First-principles data

1. ScCuBe4 (Cmmm, orthorhombic): DFT (PBEsol) phonon-limited resistivity at 300 K along the best direction 10.52 μΩ cm, ratio of the highest to the lowest resistivity by direction 1.31, phonon-limited resistivity at 77 K by Ziman's formula 0.90 μΩ cm, rise of the phonon-limited resistivity with temperature at 300 K 0.46 % per K, Drude lifetime of the electrons at 300 K 14.3 fs, plasma energy in PBEsol 5.38 eV
2. RhPd2CdPb2 (Cmmm, orthorhombic): DFT (PBEsol) phonon-limited resistivity at 300 K along the best direction 4.16 μΩ cm, ratio of the highest to the lowest resistivity by direction 8.71, resistivity at 300 K of a square wire 8 nm wide 8.9 μΩ cm
3. Ti3SnB4 (P-6m2, hexagonal): DFT (PBEsol) phonon-limited resistivity at 300 K along the best direction 10.94 μΩ cm, ratio of the highest to the lowest resistivity by direction 1.60, phonon-limited resistivity at 77 K by Ziman's formula 0.73 μΩ cm, rise of the phonon-limited resistivity with temperature at 300 K 0.48 % per K, Drude lifetime of the electrons at 300 K 26.6 fs, plasma energy in PBEsol 3.84 eV
4. KSr2Cu2Br2 (P-6m2, hexagonal): DFT (PBEsol) phonon-limited resistivity at 300 K along the best direction 15.55 μΩ cm, ratio of the highest to the lowest resistivity by direction 79.72, resistivity at 300 K of a square wire 8 nm wide 30.2 μΩ cm
5. LaNi (Cmcm, orthorhombic): r2SCAN meta-GGA phonon-limited resistivity at 300 K along the best direction 31.48 μΩ cm, ratio of the highest to the lowest resistivity by direction 2.63, phonon-limited resistivity at 77 K by Ziman's formula in r2SCAN 9.62 μΩ cm, rise of the phonon-limited resistivity with temperature at 300 K in r2SCAN 0.34 % per K, Drude lifetime of the electrons at 300 K in r2SCAN 5.5 fs, plasma energy in r2SCAN 4.52 eV
6. CaGa2 (Imma, orthorhombic): DFT (PBEsol) phonon-limited resistivity at 300 K along the best direction 24.94 μΩ cm, ratio of the highest to the lowest resistivity by direction 1.75, phonon-limited resistivity at 77 K by Ziman's formula 5.30 μΩ cm, rise of the phonon-limited resistivity with temperature at 300 K 0.36 % per K, Drude lifetime of the electrons at 300 K 12.1 fs, plasma energy in PBEsol 3.62 eV
7. MoP (molybdenum phosphide) (P-6m2, hexagonal): r2SCAN meta-GGA phonon-limited resistivity at 300 K along the best direction 9.09 μΩ cm, ratio of the highest to the lowest resistivity by direction 1.38, phonon-limited resistivity at 77 K by Ziman's formula in r2SCAN 0.96 μΩ cm, rise of the phonon-limited resistivity with temperature at 300 K in r2SCAN 0.41 % per K, Drude lifetime of the electrons at 300 K in r2SCAN 14.5 fs, plasma energy in r2SCAN 5.51 eV
8. RbCu4PoS2 (P4/mmm, tetragonal): r2SCAN meta-GGA phonon-limited resistivity at 300 K along the best direction 38.14 μΩ cm, ratio of the highest to the lowest resistivity by direction 21.99, phonon-limited resistivity at 77 K by Ziman's formula in r2SCAN 12.46 μΩ cm, rise of the phonon-limited resistivity with temperature at 300 K in r2SCAN 0.34 % per K, Drude lifetime of the electrons at 300 K in r2SCAN 10.4 fs, plasma energy in r2SCAN 2.90 eV